Computed values

r2SCAN+rVV10 run on Mo3Se6Te2W [#156], 300 K finished: frequency below which heat is carried in 100 nm grains (50%) = 81 cm-1, frequency below which heat is carried in 100 nm grains (90%) = 130 cm-1
r2SCAN+U run on FeLiO6Si2 pyroxene [#14], 600 K finished: frequency below which heat is carried in 100 nm grains (50%) = 101 cm-1, frequency below which heat is carried in 100 nm grains (90%) = 707 cm-1
r²SCAN run on lanthanum bismuth oxide La3BiO3 [#12], 600 K finished: frequency below which heat is carried in 100 nm grains (50%) = 45 cm-1, frequency below which heat is carried in 100 nm grains (90%) = 151 cm-1
r2SCAN+rVV10 run on BaCaMnTe3 [Pnma], at 300 K finished: frequency below which heat is carried in 100 nm grains (50%) = 37 cm-1, frequency below which heat is carried in 100 nm grains (90%) = 85 cm-1